Computed values

tetragonal intermetallic Ta5Ru(110) slab [P4/mmm, tetragonal], 11.3 Å thick layer by PBEsol → specific surface energy 2.8 J/m^2
tetragonal USiSe(100) slab [I4/mmm, tetragonal], 7.7 Å thick layer by LDA (remark: doubtful: it includes the strain energy of another functional's geometry) → specific surface energy 1.6 J/m^2
tetragonal hafnium niobium silicide HfNb2Si2(100) slab [P4/mbm, tetragonal], 3.4 Å thick layer by LDA (remark: doubtful: it includes the strain energy of another functional's geometry) → specific surface energy 3.0 J/m^2
Ag2CuAl2 [R3m], (11-20) surface, 5.7 Å film by r2SCAN+rVV10 (remark: doubtful: it includes the strain energy of another functional's geometry) → specific surface energy 1.3 J/m^2
tetragonal palladium cobalt germanide PdCo2Ge2(100) slab [P4/mbm, tetragonal], 10.2 Å thick layer by CHGNet 0.3.0 (machine-learned potential) → specific surface energy 1.0 J/m^2
L21 ZrCu2In(110) slab, 4.5 Å thick layer by vdW-DF-cx (remark: doubtful: it includes the strain energy of another functional's geometry) → specific surface energy 1.8 J/m^2
Sr2IrAuIn4 [Amm2], (010) surface, 6.7 Å film by HSE06 (remark: doubtful: it includes the strain energy of another functional's geometry) → specific surface energy 0.9 J/m^2
orthorhombic zinc telluride ZnTe(100) slab [Pmmn, orthorhombic], 8.6 Å thick layer by PBEsol+U (remark: doubtful: it includes the strain energy of another functional's geometry) → specific surface energy 0.3 J/m^2 [measured: ZnTe (F-43m): surface energy = 0.56 J/m² ((110) face, fracture energy, fracture experiments)]
hexagonal Ti4AlSiN2(11-20) slab [P-6m2, hexagonal], 4.4 Å thick layer by PET-MAD-S 1.6 (machine-learned potential) → specific surface energy 2.3 J/m^2
tetragonal nickel hafnium germanide Ni2HfGe2(100) slab [I4/mmm, tetragonal], 5.7 Å thick layer by HSE06 (remark: doubtful: it includes the strain energy of another functional's geometry) → specific surface energy 2.0 J/m^2
KNaMoO2F4 [P4/nmm], (100) surface, 9.0 Å film by BEEF-vdW (remark: doubtful: it includes the strain energy of another functional's geometry) → specific surface energy 0.3 J/m^2
monoclinic ordered AlP0.6As0.4(100) slab [C2, monoclinic], 8.8 Å thick layer by PBEsol → specific surface energy 1.4 J/m^2
SrPd2Sb2 [P4/nmm], (100) surface, 13.9 Å film by optB88-vdW (remark: doubtful: it includes the strain energy of another functional's geometry) → specific surface energy 0.7 J/m^2
monoclinic lanthanum nickel silicide La2Ni3Si2(100) slab [C2/m, monoclinic], 9.5 Å thick layer by HSE06 (remark: doubtful: it includes the strain energy of another functional's geometry) → specific surface energy 1.2 J/m^2
orthorhombic ordered Cd0.8Zn0.2S0.8Se0.2(010) slab [Imm2, orthorhombic], 6.1 Å thick layer by vdW-DF-C09 (remark: doubtful: it includes the strain energy of another functional's geometry) → specific surface energy 0.6 J/m^2
rhombohedral ordered Hf0.5Ti0.5VN2(11-20) slab [R3m, rhombohedral], 7.5 Å thick layer by r2SCAN+SOC (remark: doubtful: it includes the strain energy of another functional's geometry) → specific surface energy 2.4 J/m^2
rhombohedral intermetallic FeCoNi3(11-20) slab [R3m, rhombohedral], 4.9 Å thick layer by r²SCAN → specific surface energy 2.5 J/m^2
monoclinic Ag2SiTe3(010) slab [Cc, monoclinic], 6.6 Å thick layer by MACE-MPA-0 (machine-learned potential) → specific surface energy 0.2 J/m^2
Rb2NaP [P63/mmc], (10-10) surface, 18.2 Å film by r2SCAN+SOC (remark: doubtful: it includes the strain energy of another functional's geometry) → specific surface energy 0.5 J/m^2
CsNa2Bi [P-3m1], (10-11) surface, 8.9 Å film by r²SCAN → specific surface energy 0.3 J/m^2
trigonal intermetallic Hf2Ni4ZnIn(10-10) slab [P-3m1, trigonal], 7.2 Å thick layer by r²SCAN → specific surface energy 2.3 J/m^2
Pb3Zn2S2Te3 [Cm], (010) surface, 6.1 Å film by r2SCAN+rVV10 (remark: doubtful: it includes the strain energy of another functional's geometry) → specific surface energy 0.5 J/m^2
monoclinic EuTiO3Cl(110) slab [C2/m, monoclinic], 10.7 Å thick layer by SevenNet-l3i5 (machine-learned potential) → specific surface energy 0.5 J/m^2
trigonal intermetallic Y2ZrZn3(10-10) slab [P-3m1, trigonal], 16.8 Å thick layer by LDA (remark: doubtful: it includes the strain energy of another functional's geometry) → specific surface energy 1.5 J/m^2
tetragonal intermetallic Fe4PtPd2Ni3(110) slab [P4mm, tetragonal], 7.4 Å thick layer by PET-OMat-S (machine-learned potential) → specific surface energy 2.0 J/m^2
tetragonal intermetallic La5Ag4Sn(110) slab [P4/mmm, tetragonal], 10.5 Å thick layer by PET-OMat-S (machine-learned potential) → specific surface energy 0.6 J/m^2
L12 Ni3Ge [Pm-3m], (311) surface, 6.4 Å film by BEEF-vdW (remark: doubtful: it includes the strain energy of another functional's geometry) → specific surface energy 2.0 J/m^2
hashemite (BaCrO4), (100) facet, 4.5 Å thick layer by CHGNet 0.3.0 (machine-learned potential) → specific surface energy 0.2 J/m^2
orthorhombic intermetallic CaAu2Al(100) slab [Pnma, orthorhombic], 11.2 Å thick layer by r²SCAN → specific surface energy 1.2 J/m^2
hexagonal YSi2(10-11) slab, 7.8 Å thick layer by r2SCAN+SOC (remark: doubtful: it includes the strain energy of another functional's geometry) → specific surface energy 0.6 J/m^2
La2WO6 [Pmn21], (010) surface, 8.8 Å film by HISS+SOC (remark: doubtful: it includes the strain energy of another functional's geometry) → specific surface energy 0.7 J/m^2
monoclinic calcium silver fluoride Ca3Ag2F8(100) slab [P2/m, monoclinic], 6.7 Å thick layer by LDA (remark: doubtful: it includes the strain energy of another functional's geometry) → specific surface energy 0.4 J/m^2